Simulation summary

Within PBE, HfNbTi2O8 (Pmmm) is found to have a highest spin magnetic moment among all atomic sites of 0.171 μ_B.